Calculated properties

K₂Au₂SnS₄ [P-1], gold-on-potassium antisite, 2i Wyckoff site with reduced coordinates (0.21, 0.19, 0.58) by HSE06 → (2-/0) CTL above the VBM 2.08 eV, (2-/0) CTL below the CBM 0.58 eV
AlN, nitrogen-site carbon next to nitrogen-site carbon by HSE06 → (0/2+) CTL above the VBM 1.45 eV, (0/2+) CTL below the CBM 4.15 eV, acceptor ionization energy (-/0) 1.79 eV, (-/0) CTL below the CBM 3.81 eV, (2-/-) CTL above the VBM 2.75 eV, (2-/-) CTL below the CBM 2.85 eV
Si, iron interstitial next to gold at a substitutional site by r²SCAN (remark: at or just beyond a band edge in HSE06) → (+/2+) CTL above the VBM -0.16 eV, (2-/-) CTL above the VBM 0.96 eV
AgMg₂InS₄ [I-42m], magnesium-on-indium antisite by DD-RSH-CAM → (-/+) CTL above the VBM 1.18 eV, (-/+) CTL below the CBM 2.44 eV
La₃CuGeSe₇ [P6₃], copper monovacancy by r2SCAN+rVV10 with HSE06 band edges (remark: further charges may be stable) → acceptor ionization energy (-/0) 0.21 eV, (-/0) CTL below the CBM 1.94 eV
Sr₆ScAl(BO₃)₆ [R-3], oxygen monovacancy, 18f site, fractional coordinates 0.01, 0.26, 0.19 by DD-RSH-CAM → (0/2+) CTL above the VBM 5.43 eV, (0/2+) CTL below the CBM 3.62 eV, acceptor ionization energy (-/0) 7.70 eV, (-/0) CTL below the CBM 1.34 eV, (2-/-) CTL above the VBM 8.13 eV, (2-/-) CTL below the CBM 0.91 eV
Ba₂TiO₄ [P2₁/c], oxygen-site fluorine, reduced coordinates (0.28, 0.01, 0.57), position 4e by r2SCAN with HSE06 band edges (remark: further charges may be stable) → (0/+) CTL above the VBM 4.57 eV, donor ionization energy (0/+) 1.17 eV, acceptor ionization energy (-/0) 5.12 eV, (-/0) CTL below the CBM 0.61 eV
CuNb13O33 [C2/m], Dy on Cu's site by r2SCAN with HSE06 band edges (remark: further charges may be stable; By its imaginary polar vibration the perfect crystal would distort at 0 K, and these numbers are for the undistorted form; 4f levels left out) → (+/2+) CTL above the VBM 1.97 eV, (+/2+) CTL below the CBM 0.01 eV, donor ionization energy (0/+) 0.00 eV
Ca₃Al₂As₄ [C2/c], aluminum-on-calcium antisite, reduced coordinates (0, 0.1, 0.25), position 4e by HSE06 → (0/+) CTL above the VBM 0.95 eV, donor ionization energy (0/+) 0.78 eV, acceptor ionization energy (-/0) 1.15 eV, (-/0) CTL below the CBM 0.58 eV
BaAl2Ge2O8 [C2/c], Ge on Al's site, site 8f at 0.08 0.13 0.53 by DD-RSH-CAM → (-/+) CTL above the VBM 7.00 eV, (-/+) CTL below the CBM 1.57 eV
In3GaN4 [Cm], N vacancy, site 2a at 0.43 0 0.1 by DD-RSH-CAM (remark: further charges may be stable) → (0/+) CTL above the VBM 0.98 eV, donor ionization energy (0/+) 0.00 eV
quartz (SiO₂) [P3₂21], silicon-site magnesium next to silicon-site aluminum by r²SCAN → (2-/-) CTL above the VBM 2.33 eV
ordered Ge₀.₁₂₅Si₀.₈₇₅ [P-43m], germanium-site arsenic by HSE06 → (0/+) CTL above the VBM 0.93 eV, donor ionization energy (0/+) 0.03 eV
Dy₃AgGeS₇ [P6₃], silver-on-dysprosium antisite by r2SCAN with HSE06 band edges (remark: further charges may be stable; 4f levels left out) → (2-/-) CTL above the VBM 0.98 eV, (2-/-) CTL below the CBM 1.95 eV, (4-/2-) CTL above the VBM 2.73 eV, (4-/2-) CTL below the CBM 0.19 eV
AuAsOS [P2₁], sulfur-on-arsenic antisite, position 2a, x/a = 0.03, y/b = 0.75, z/c = 0.59 by HSE06 → (0/+) CTL above the VBM 1.49 eV, donor ionization energy (0/+) 1.37 eV, acceptor ionization energy (-/0) 2.03 eV, (-/0) CTL below the CBM 0.84 eV
c-BN, nitrogen monovacancy next to nitrogen-site sulfur by HSE06 (remark: S_N–v_N(0) can rearrange into a lower defect; S_N–v_N can rearrange into a lower defect) → (0/+) CTL above the VBM 3.58 eV, donor ionization energy (0/+) 2.22 eV